At the r2SCAN+rVV10 level, Cl$_{8}$NbSi (Immm) shows a net magnetization of 0.00 μ_B/atom.

At the r2SCAN meta-GGA level, Al$_{2}$MnTe$_{4}$ (I-4) shows a net magnetization of 0.00 μ_B/atom.

At the DFT (PBE) level, ZnMnCr2O6 (R3) shows a net magnetization of 0.30 μ_B/atom.

At the DFT (PBE) level, IrPTi (Pnma) shows a net magnetization of 0.00 μ_B/atom.

At the r2SCAN meta-GGA level, La$_{3}$MnO$_{3}$PTe (P4/nmm) shows a net magnetization of 0.00 μ_B/atom.

According to r2SCAN meta-GGA, IrBS3 (C2/c) has a net magnetization of 0.00 μ_B/atom.

According to r2SCAN meta-GGA, GeRh$_{3}$ (Pm-3m) has a net magnetization of 0.00 μ_B/atom.

At the r2SCAN meta-GGA level, CaClF$_{2}$Li (P4/nmm) shows a net magnetization of 0.00 μ_B/atom.

At the DFT (PBE) level, Cr$_{2}$Cs$_{2}$PtS$_{4}$ (Cmme) shows a net magnetization of 0.00 μ_B/atom.

According to r2SCAN+rVV10, cubic europium dichloride has a net magnetization of 2.33 μ_B/atom.

According to r2SCAN+rVV10, CsPdF6 (R-3) has a net magnetization of 0.12 μ_B/atom.

At the HSEsol level, Sr3SbBr3 (I4132) shows a net magnetization of 0.00 μ_B/atom.

At the r2SCAN+rVV10 level, CoGa$_{2}$Mg (P2$_{1}$/c) shows a net magnetization of 0.00 μ_B/atom.

According to r2SCAN meta-GGA, L11 CoPt (R-3m) has a net magnetization of 1.12 μ_B/atom. When CoPt (tetragonal, P4/mmm) is measured, the saturation moment per atom is 1.18 μB.

At the r2SCAN meta-GGA level, AuKTe (P6$_{3}$/mmc) shows a net magnetization of 0.00 μ_B/atom.

According to r2SCAN+rVV10, GdO(OH) (Pca21) has a net magnetization of 0.00 μ_B/atom.